MoH2Cp2 adsorbed on Mo(110) precovered with 11.4 NH per nm² (slab area 1.75 × 10⁻¹⁴ cm² per cell) was studied in r2SCAN+rVV10//rev-vdW-DF2 (remark: the same calculation in rev-vdW-DF2 missed its lab check on clean surfaces; it may split as it lands; an adsorbate's ring lies on the surface, and has nearly left its metal; an adsorbed state may be short-lived; it binds differently on the clean surface), where its ΔΔE_ads vs. clean surface (positive = weaker binding) equals 4.08 eV.
a SiH₃N(CH₃)₂ adsorbate on Si-terminated Mo₃Si(110) bearing 14.8 F atoms nm⁻² (slab area 1.35 × 10⁻¹⁴ cm² per cell) was studied in rev-vdW-DF2 (remark: this method missed its lab check on clean surfaces; the surface itself rearranges; the layer rearranges into a lower form than its reference; an adsorbed state may be short-lived; it may split as it lands; may include a further rebuilding of the surface; it binds differently on the clean surface), where its ΔΔE_ads vs. clean surface (positive = weaker binding) equals 1.65 eV.
Within rev-vdW-DF2, Ru(CO)₅ adsorbed on H-precovered Ru(0001) with 10.1 H atoms per nm² (slab area 1.59 × 10⁻¹⁴ cm² per cell) (remark: this method missed its lab check on clean surfaces; a ligand is bound by another atom than usual; an adsorbed state may be short-lived; it may split as it lands; the search may have missed a lower arrangement of the layer) is found to have a ΔΔE_ads vs. clean surface (positive = weaker binding) of 0.53 eV.
Within optB88-vdW//rev-vdW-DF2, Al(CH3CH(CH2)CH3)3 adsorbed on Al-terminated RuAl(100) precovered with 14.9 Al per nm² (slab area 1.61 × 10⁻¹⁴ cm² per cell) (remark: the same calculation in rev-vdW-DF2 missed its lab check on clean surfaces; an adsorbed state may be short-lived; the layer is metastable; the clean surface was searched harder than the layer; it binds differently on the clean surface) is found to have a ΔΔE_ads vs. clean surface (positive = weaker binding) of 0.40 eV.
O₂ adsorbed on O-precovered Rh(211) with 7.5 O atoms per nm² (slab area 1.07 × 10⁻¹⁴ cm² per cell) was studied in optB88-vdW//rev-vdW-DF2 (remark: the same calculation in rev-vdW-DF2 missed its lab check on clean surfaces; an adsorbed state may be short-lived; it may split as it lands), where its ΔΔE_ads vs. clean surface (positive = weaker binding) equals 0.99 eV.
SiH3SiH2 adsorbed on Ru/Si-terminated CsCl-type RuSi(110) precovered with 14.4 F per nm² (0.97 nm² cell) was studied in rev-vdW-DF2 (remark: this method missed its lab check on clean surfaces; the surface itself rearranges; the layer rearranges into a lower form than its reference; an adsorbed state may be short-lived; a bond is so stretched that an adsorbate may be little more than its pieces; the search may have missed a lower arrangement of the layer; may include a further rebuilding of the surface; the layer is metastable; the clean surface was searched harder than the layer), where its ΔΔE_ads vs. clean surface (positive = weaker binding) equals 2.52 eV.
Si3H8 adsorbed on Si-terminated tetragonal MoSi2(112) precovered with 3.6 (Cp) per nm² (slab area 1.65 × 10⁻¹⁴ cm² per cell) was studied in rev-vdW-DF2 (remark: this method missed its lab check on clean surfaces; the search may have missed a lower arrangement of the layer; the clean surface's cell may differ in width), where its ΔΔE_ads vs. clean surface (positive = weaker binding) equals 0.13 eV.
Within RPBE//rev-vdW-DF2, COOH adsorbed on the (211) face of iridium already covered with 1.6 cyclopentadienyl ligands per square nanometer (slab area 1.82 × 10⁻¹⁴ cm² per cell) (remark: the same calculation in rev-vdW-DF2 missed its lab check on clean surfaces; the clean surface's cell may differ in width) is found to have a ΔΔE_ads vs. clean surface (positive = weaker binding) of -0.02 eV.